DFT results

LaIrGa₂Ge in I4mm, no. 107 was studied in r2SCAN, where its calculated E_gap equals 0.00 eV.

Within PBE barriers and bonds in kinetic Monte Carlo, Pd-on-Pd(100) growth (substrate temperature 390 K, deposition rate 0.3 ML/s) is found to have a log₁₀ of the island number density in cm⁻² of 12.93 and a bare area fraction of the seed at θ = 1 ML of 13.3 %.

ThCoSi in P4/nmm, no. 129 was studied in r2SCAN+rVV10, where its calculated density equals 9.38 g/cm³, its E_coh equals 6.06 eV atom⁻¹ and its density of states at the Fermi energy equals 0.51 per eV per atom.

Within r2SCAN+rVV10, LiCN in Pnma is found to have a net magnetization of 0.00 μB per atom.

Within PBEsol, an In₄AsP₃ layer with thickness d = 1.06 µm and doping N = 3·10¹⁶ cm⁻³ is found to have a formation enthalpy from the binaries of 4.5 meV atom⁻¹.

Within r2SCAN, V₂Si₂O₉ in P3m1, no. 156 is found to have a high-frequency dielectric constant ε_∞ (r2SCAN) of 2.61.

The (001) surface of Tl2Sn3O7 in P-1 was studied in r2SCAN, where its surface energy γ equals 0.08 J m-2.

RbLi₂Bi in Pmmn, no. 59 was studied in HSE06+D3, where its net magnetization equals 0.00 μB per atom.

Within r2SCAN, calcium magnesium nitride in P3̄m1, no. 164 is found to have a calculated density of 2.97 g/cm³, an energy relative to competing phases of -48 meV atom⁻¹ and an E_coh of 4.00 eV atom⁻¹.

Within r2SCAN, RbBaAl3Si in P4/nmm is found to have a net magnetization of 0.00 μB per atom.

Ba2Pd2In in Fdd2 was studied in r2SCAN, where its E_form equals -0.65 eV atom⁻¹.

rhombohedral BTO was studied in r2SCAN, where its hydrogenic donor binding energy equals 34.28 meV, its a_B* of a hydrogen-like donor equals 5.4 Å and its total (electronic + ionic) dielectric constant ε_0 for screening of a point charge equals 37.5.

Within our DFT code (PBE), Ag(100)/ZnO/NiO/MgO under 0.3% compressive strain is found to have a surface work function of 3.35 eV, a ΔE_ord of 204 meV and a work of separation of 0.392 J m-2.

NaCl-type mercury polonide (100) was studied in r2SCAN+rVV10, where its workfunction equals 4.79 eV.

Within VASP (PBEsol), the rhenium Σ7(213̄0) grain boundary co-doped with boron and carbon is found to have a work of separation of 5.88 J m-2, an embrittling potency ΔE_emb of -0.468 eV per solute and an excess free volume per unit boundary area of 0.349 Å.

H–Si–NH–Si–Br dimers at +0.5% strain was studied in PBE, where its strain and steric energy penalty equals 0.16 eV per dimer and its ionisation energy I equals 4.66 eV.

AlN: AlN with 1 C added, and 1 Al and 2 N removed, in charge state +1, structure 61b918 was studied in our DFT code (PBEsol), where its energy difference ΔE with respect to the starting configuration equals 0.50 eV.

neighboring F–Si pair in HfO₂ with F in fourfold coordination at Δμ(O) = −3 eV was studied in VASP (PBEsol, Makov-Payne), where its adiabatic detrapping energy of the first captured electron equals 0.646 eV and its photoionization energy of the first trapped electron equals 2.39 eV.

NdThP₃Se in P2/m, no. 10 was studied in r2SCAN, where its E_form equals -1.48 eV atom⁻¹.

Within PBE, the O-bridged dimer NC-Si-O-Si-Cl (ε = +2%) is found to have a strain and steric energy penalty of 0.42 eV per dimer and an ionisation energy I of 7.11 eV.

Within r2SCAN, RbYO₂ in P6₃/mmc, no. 194 is found to have a net magnetization of 0.00 μB per atom.

Within learned potential, on a structure that it relaxed and DFT didn't, the (112) surface of LaIr2As2 in P4/nmm is found to have an E_ads(N) from an ML potential on its own relaxed geometry without DFT relaxation of 0.50 eV, an E_ads(O) from an ML potential on its own relaxed geometry without DFT relaxation of 0.33 eV and an adsorption energy of N relative to that of O from a machine-learned potential, on a structure relaxed with that potential rather than DFT of 0.17 eV.

Within r2SCAN+rVV10, bismuth oxytelluride (112) in I4/mmm, no. 139 is found to have a surface energy γ of 0.60 J m-2.

GeTaS4 in P3m1 was studied in r2SCAN+rVV10 (remark: the magnetic order is undecided), where its largest atomic magnetic moment equals 0.32 Bohr magnetons, its magnetic polarization J equals 0.07 T, its magnitude of the spin polarisation of the Fermi-level density of states equals 60 % and its energy gain of the FM state over the most stable alternative spin configuration equals 0.0 meV per magnetic atom.

Within r2SCAN+rVV10, the (100) surface of LaWN3 in Pna21 is found to have a surface energy γ of 1.81 J m-2.

TlBi₄O₄Cl₇ in Cc, no. 9 was studied in HSE06+D3, where its calculated E_gap equals 2.51 eV.

Within r2SCAN, CaCu₅Sb in P2₁/m, no. 11 is found to have a calculated E_gap of 0.00 eV.

ScGeSbO₆ in P3̄1c, no. 163 was studied in r2SCAN, where its calculated density equals 5.58 g/cm³ and its E_coh equals 5.34 eV atom⁻¹.

Within PBEsol, 20 µm of 3C-C, doped to 4e15 cm⁻³ is found to have a formation enthalpy from the binaries of 0.0 meV atom⁻¹.

ThOI₂ in P6₃/mmc, no. 194 was studied in r2SCAN+rVV10, where its net magnetization equals 0.00 μB per atom.

Ca₃Si₄ in C2/c, no. 15 was studied in r2SCAN, where its calculated density equals 2.46 g/cm³, its E_coh equals 4.07 eV atom⁻¹ and its density of states at the Fermi energy equals 0.403 per eV per atom.

ballistically displaced Sn in GaAs subjected to +1.5% strain was studied in VASP (LDA), where its atomic displacement threshold energy (E_d) equals 11.3 eV, its energy stored in the Frenkel pair equals 5.34 eV, its activation energy for return equals 0.457 eV and its relaxation volume of the pair equals 1.79 Å^3.